Simulation summary

- amorphous InGaZnO4, O atom (bonded to 1 In, 1 Ga and 1 Zn; 3.06 Å from the defect) at an O vacancy holding two H (charge 0; as two H on metals; the missing O was bonded to 3 In and 1 Zn; nearest metals In at 2.1 Å, In at 2.3 Å, Zn at 2.3 Å, In at 2.4 Å and Zn at 2.9 Å): r2SCAN meta-GGA (remark: such values missed their lab check; a learned potential made the glass; includes a lasting rearrangement of the glass) C_Q (e²qQ/h) of ¹⁷O -3.66 MHz, asymmetry parameter η of the electric field gradient tensor 0.65